Simulation summary

Task: estimate the r2SCAN+rVV10 result for As2Au3Rb3 (R-3m).
Answer: density 7.09 g/cm3 and cohesive energy 3.05 eV atom⁻¹

Q: What does HSE06 hybrid DFT give for half-Heusler RhSbTi?
A: The theoretical Eg is 1.48 eV.